Computed values

* amorphous oxide with a metal composition of In:Ga:Zn = 3:1:1, O atom (bonded to 2 In and 1 Zn; 3.06 Å from the defect) at interstitial H (charge -1; as a hydroxyl; nearest metals In at 2.7 Å, In at 2.8 Å, In at 2.9 Å, In at 3.0 Å and Zn at 3.1 Å): r²SCAN (remark: such values missed their lab check; a learned potential made the glass; metals trap two of the electrons, and in HSE06 such forms are almost never as stable as charge +1; includes a lasting rearrangement of the glass) C_Q (e²qQ/h) of ¹⁷O 4.54 MHz, EFG tensor asymmetry 0.37
* InGaZnO₄ in the amorphous phase, O atom (bonded to 1 In and 2 Ga; 2.89 Å from the defect) at interstitial H (charge -1; as a hydroxyl; nearest metals Ga at 2.5 Å, Zn at 2.7 Å, In at 3.0 Å, In at 3.2 Å and Zn at 3.6 Å): HSE06 on r²SCAN geometries (remark: such values missed their lab check; a learned potential made the glass; metals trap two of the electrons, and in HSE06 such forms are almost never as stable as charge +1; includes a lasting rearrangement of the glass) C_Q (e²qQ/h) of ¹⁷O 5.30 MHz
* amorphous In-Ga-Zn oxide (In:Ga:Zn = 2:3:1), O atom (bonded to 1 In and 2 Ga; 2.86 Å from the defect) at interstitial H (charge -1; as a hydroxyl; nearest metals Ga at 2.5 Å, Ga at 2.6 Å, Ga at 2.6 Å, In at 2.9 Å and In at 2.9 Å): HSE06 on r²SCAN geometries (remark: such values missed their lab check; a learned potential made the glass; it may ionize in a larger cell; metals trap two of the electrons, and in HSE06 such forms are almost never as stable as charge +1) C_Q (e²qQ/h) of ¹⁷O 4.93 MHz
* amorphous In-Ga-Zn oxide (In:Ga:Zn = 3:1:2), O atom (bonded to 1 Ga and 3 Zn; 2.80 Å from the defect) at interstitial H (charge -1; as H on metal; nearest metals Zn at 1.7 Å, In at 2.0 Å, Ga at 2.9 Å, Zn at 2.9 Å and Zn at 3.2 Å): r²SCAN (remark: such values missed their lab check; a learned potential made the glass; usually not the lowest form at this charge) C_Q (e²qQ/h) of ¹⁷O -2.52 MHz, EFG tensor asymmetry 0.83
* amorphous oxide with a metal composition of In:Ga:Zn = 2:1:1, O atom (bonded to 3 In; 2.84 Å from the defect) at interstitial H (charge -1; as H on metal; nearest metals Ga at 1.5 Å, In at 2.3 Å, In at 2.9 Å, In at 3.1 Å and In at 3.3 Å): r²SCAN (remark: such values missed their lab check; a learned potential made the glass; usually not the lowest form at this charge; includes a lasting rearrangement of the glass) C_Q (e²qQ/h) of ¹⁷O 5.63 MHz, EFG tensor asymmetry 0.11
* amorphous In-Ga-Zn oxide (In:Ga:Zn = 5:1:3), O atom (bonded to 3 In; 3.32 Å from the defect) at an O vacancy holding two H (charge 0; as two H on metals; the missing O was bonded to 3 In and 1 Zn; nearest metals In at 2.0 Å, In at 2.5 Å, Zn at 2.5 Å, In at 2.7 Å and In at 2.8 Å): HSE06 on r²SCAN geometries (remark: such values missed their lab check; a learned potential made the glass; includes a lasting rearrangement of the glass) C_Q (e²qQ/h) of ¹⁷O 6.33 MHz
* a-InZnO (In:Zn = 1:3), O atom (bonded to 4 Zn; 3.20 Å from the defect) at an O vacancy (charge 0; the missing O was bonded to 1 In and 3 Zn; nearest metals Zn at 1.6 Å, Zn at 1.8 Å, In at 1.9 Å, Zn at 3.1 Å and Zn at 3.2 Å): LAK on r²SCAN geometries (remark: such values missed their lab check; a learned potential made the glass; it may ionize in a larger cell) C_Q (e²qQ/h) of ¹⁷O -3.93 MHz
* amorphous oxide with a metal composition of In:Ga:Zn = 2:2:1, O atom (bonded to 2 In and 2 Ga; 2.93 Å from the defect) at interstitial H (charge -1; as H on metal; nearest metals Ga at 1.5 Å, Ga at 2.5 Å, In at 2.6 Å, In at 3.0 Å and In at 3.1 Å): LAK on r²SCAN geometries (remark: such values missed their lab check; a learned potential made the glass; usually not the lowest form at this charge; includes a lasting rearrangement of the glass) C_Q (e²qQ/h) of ¹⁷O -3.56 MHz
* amorphous oxide with a metal composition of In:Ga:Zn = 1:4:1, O atom (bonded to 1 In and 3 Ga at 1.87 to 2.56 Å), pristine structure from quench run 1: r²SCAN with semicore states (remark: such values missed their lab check; a learned potential made the glass) C_Q (e²qQ/h) of ¹⁷O -2.14 MHz
* amorphous In-Ga-Zn oxide (In:Ga:Zn = 2:1:3), O atom (bonded to 1 In and 3 Zn; 3.72 Å from the defect) at an O vacancy holding two H (charge +2; as one H on metal and a hydroxyl; the missing O was bonded to 1 In and 2 Zn; nearest metals Zn at 1.9 Å, In at 2.2 Å, Zn at 2.4 Å, In at 3.1 Å and Zn at 3.6 Å): r²SCAN (remark: such values missed their lab check; a learned potential made the glass) C_Q (e²qQ/h) of ¹⁷O 4.35 MHz, EFG tensor asymmetry 0.48
* a-GaZnO (Ga:Zn = 1:5), O atom (bonded to 1 Ga and 3 Zn at 1.91 to 2.12 Å), pristine structure from quench run 2: LAK on r²SCAN geometries (remark: such values missed their lab check; a learned potential made the glass) C_Q (e²qQ/h) of ¹⁷O 2.31 MHz
* amorphous In-Ga-Zn oxide (In:Ga:Zn = 1:3:6), O atom (bonded to 1 In, 1 Ga and 1 Zn; 3.05 Å from the defect) at an O vacancy holding one H (charge +1; as H on metal; the missing O was bonded to 1 In and 2 Zn; nearest metals Zn at 1.9 Å, In at 2.1 Å, Zn at 2.4 Å, Zn at 3.0 Å and Zn at 3.0 Å): HSE06 on r²SCAN geometries (remark: such values missed their lab check; a learned potential made the glass) C_Q (e²qQ/h) of ¹⁷O 5.46 MHz
* a-InZnO (In:Zn = 5:1), O atom (bonded to 3 In and 1 Zn at 1.92 to 2.23 Å), pristine structure from quench run 2: LAK on r²SCAN geometries (remark: such values missed their lab check; a learned potential made the glass) C_Q (e²qQ/h) of ¹⁷O -1.60 MHz
* amorphous In-Zn oxide (In:Zn = 1:2), O atom (bonded to 2 In and 2 Zn at 1.92 to 2.16 Å), defect-free, quenched sample 1: r²SCAN with semicore states (remark: such values missed their lab check; a learned potential made the glass) C_Q (e²qQ/h) of ¹⁷O 1.93 MHz
* amorphous oxide with a metal composition of In:Ga:Zn = 1:3:2, O atom (bonded to 1 In, 2 Ga and 1 Zn; 3.14 Å from the defect) at an O vacancy (charge 0; the missing O was bonded to 1 In, 1 Ga and 1 Zn; nearest metals Zn at 1.5 Å, Ga at 1.6 Å, In at 2.5 Å, Ga at 3.1 Å and Ga at 3.1 Å): r²SCAN (remark: such values missed their lab check; a learned potential made the glass) C_Q (e²qQ/h) of ¹⁷O -2.81 MHz, EFG tensor asymmetry 0.08
* amorphous oxide with a metal composition of In:Ga:Zn = 10:1:1, O atom (bonded to 3 In and 1 Ga; 2.97 Å from the defect) at interstitial H (charge -1; as a hydroxyl; nearest metals In at 2.6 Å, In at 2.7 Å, In at 2.7 Å, In at 2.8 Å and In at 2.9 Å): r²SCAN (remark: such values missed their lab check; a learned potential made the glass; it may ionize in a larger cell; metals trap two of the electrons, and in HSE06 such forms are almost never as stable as charge +1) C_Q (e²qQ/h) of ¹⁷O -2.39 MHz, EFG tensor asymmetry 0.81
* amorphous oxide with a metal composition of In:Ga:Zn = 1:1:2, O atom (bonded to 2 In, 1 Ga and 1 Zn at 1.82 to 2.27 Å), pristine structure from quench run 2: r²SCAN with semicore states (remark: such values missed their lab check; a learned potential made the glass) C_Q (e²qQ/h) of ¹⁷O -3.06 MHz
* a-InZnO (In:Zn = 1:5), O atom (bonded to 4 Zn at 1.95 to 2.03 Å), pristine structure from quench run 1: r²SCAN (remark: such values missed their lab check; a learned potential made the glass) C_Q (e²qQ/h) of ¹⁷O -2.14 MHz, EFG tensor asymmetry 0.88
* a-InGaO (In:Ga = 1:2), O atom (bonded to 1 In and 2 Ga at 1.83 to 2.17 Å), pristine structure from quench run 2: r²SCAN (remark: such values missed their lab check; a learned potential made the glass) C_Q (e²qQ/h) of ¹⁷O 4.93 MHz, EFG tensor asymmetry 0.59
* a-InGaO (In:Ga = 2:1), O atom (bonded to 2 In and 1 Ga; to 3 In and 1 Ga without the defect; 2.21 Å from the defect) at an O vacancy (charge +2; the missing O was bonded to 3 In and 1 Ga; nearest metals Ga at 2.1 Å, In at 2.4 Å, In at 2.6 Å, Ga at 3.2 Å and In at 3.3 Å): LAK on r²SCAN geometries (remark: such values missed their lab check; a learned potential made the glass; the sign means little, as η is near 1) C_Q (e²qQ/h) of ¹⁷O 3.40 MHz
* amorphous In-Ga-Zn oxide (In:Ga:Zn = 1:1:4), O atom (bonded to 1 In and 3 Zn; 3.77 Å from the defect) at interstitial H (charge +1; as a hydroxyl; nearest metals Zn at 2.5 Å, In at 2.6 Å, Ga at 2.7 Å, In at 2.8 Å and Zn at 2.9 Å): LAK on r²SCAN geometries (remark: such values missed their lab check; a learned potential made the glass) C_Q (e²qQ/h) of ¹⁷O 3.79 MHz
* a-GaZnO (Ga:Zn = 1:1), O atom (bonded to 1 Ga and 2 Zn at 1.80 to 1.93 Å) (the higher in coupling of 2 such), pristine structure from quench run 1: r²SCAN with semicore states (remark: such values missed their lab check; a learned potential made the glass) C_Q (e²qQ/h) of ¹⁷O 5.74 MHz
* a-InGaO (In:Ga = 1:5), O atom (bonded to 3 Ga; 3.06 Å from the defect) at interstitial H (charge -1; as H on metal; nearest metals Ga at 1.7 Å, In at 2.0 Å, Ga at 3.1 Å, Ga at 3.2 Å and Ga at 3.2 Å): LAK on r²SCAN geometries (remark: such values missed their lab check; a learned potential made the glass; usually not the lowest form at this charge; includes a lasting rearrangement of the glass; the sign means little, as η is near 1) C_Q (e²qQ/h) of ¹⁷O -3.71 MHz
* amorphous In-Ga-Zn oxide (In:Ga:Zn = 2:1:2), O atom (bonded to 2 In and 1 Zn; 3.83 Å from the defect) at interstitial H (charge -1; as H on metal; nearest metals Zn at 1.7 Å, Zn at 1.7 Å, In at 2.7 Å, In at 3.2 Å and Zn at 3.4 Å): HSE06 on r²SCAN geometries (remark: such values missed their lab check; a learned potential made the glass; usually not the lowest form at this charge; the sign means little, as η is near 1) C_Q (e²qQ/h) of ¹⁷O -4.13 MHz
* amorphous oxide with a metal composition of In:Ga:Zn = 5:1:6, O atom (bonded to 1 In and 3 Zn at 1.94 to 2.10 Å), pristine structure from quench run 1: r²SCAN (remark: such values missed their lab check; a learned potential made the glass) C_Q (e²qQ/h) of ¹⁷O 1.55 MHz, EFG tensor asymmetry 0.50
* Ga₂O₃ in the amorphous phase, O atom (bonded to 3 Ga; 3.75 Å from the defect) at an O vacancy (charge +2; the missing O was bonded to 2 Ga; nearest metals Ga at 2.4 Å, Ga at 2.7 Å, Ga at 3.0 Å, Ga at 3.3 Å and Ga at 3.5 Å): r²SCAN (remark: such values missed their lab check; a learned potential made the glass) C_Q (e²qQ/h) of ¹⁷O 4.89 MHz, EFG tensor asymmetry 0.47
* amorphous oxide with a metal composition of In:Ga:Zn = 4:2:3, O atom (bonded to 1 In, 1 Ga and 1 Zn; 3.31 Å from the defect) at an O vacancy (charge +2; the missing O was bonded to 1 In, 1 Ga and 2 Zn; nearest metals Zn at 2.3 Å, Zn at 2.3 Å, Ga at 2.9 Å, Ga at 3.2 Å and In at 3.7 Å): HSE06 on r²SCAN geometries (remark: such values missed their lab check; a learned potential made the glass; includes a lasting rearrangement of the glass) C_Q (e²qQ/h) of ¹⁷O 5.69 MHz
* a-GaZnO (Ga:Zn = 5:1), O atom (bonded to 3 Ga at 1.86 to 1.93 Å) (the highest in coupling of 3 such), pristine structure from quench run 1: r²SCAN with semicore states (remark: such values missed their lab check; a learned potential made the glass) C_Q (e²qQ/h) of ¹⁷O 6.66 MHz
* amorphous oxide with a metal composition of In:Ga:Zn = 1:2:1, O atom (bonded to 2 Ga and 1 Zn; 3.06 Å from the defect) at an O vacancy (charge +2; the missing O was bonded to 2 In and 1 Ga; nearest metals In at 2.4 Å, Ga at 2.6 Å, Ga at 2.8 Å, In at 3.0 Å and Ga at 3.2 Å): r²SCAN (remark: such values missed their lab check; a learned potential made the glass) C_Q (e²qQ/h) of ¹⁷O 5.27 MHz, EFG tensor asymmetry 0.51
* amorphous oxide with a metal composition of In:Ga:Zn = 3:2:1, O atom (bonded to 3 Ga; 1.96 Å from the defect) at interstitial H (charge +1; as a hydroxyl; nearest metals Ga at 2.4 Å, Ga at 2.7 Å, In at 2.8 Å, Ga at 3.1 Å and Ga at 3.4 Å): HSE06 on r²SCAN geometries (remark: such values missed their lab check; a learned potential made the glass) C_Q (e²qQ/h) of ¹⁷O 3.34 MHz